DFT results

* CsSc16Te20 (P-6m2): r2SCAN+rVV10 crystallographic density D$_x$ 4.85 g/cm3, energy relative to competing phases 48 meV/atom, cohesion energy 4.60 eV per atom, DOS at the Fermi level 0.30 per eV per atom
* Au$_3$Ti$_6$N$_4$ (R3m): r²SCAN crystallographic density D$_x$ 9.57 g/cm3, energy relative to competing phases 82 meV/atom, cohesion energy 5.74 eV per atom, DOS at the Fermi level 0.43 per eV per atom
* Ni20Ga3B6 (Fm-3m): r²SCAN crystallographic density D$_x$ 8.55 g/cm3, energy relative to competing phases -17 meV/atom, cohesion energy 5.10 eV per atom, DOS at the Fermi level 0.44 per eV per atom
* Cs$_2$SnGeBr$_6$ (R3): r2SCAN+rVV10 crystallographic density D$_x$ 4.30 g/cm3, energy relative to competing phases 19 meV/atom, cohesion energy 3.09 eV per atom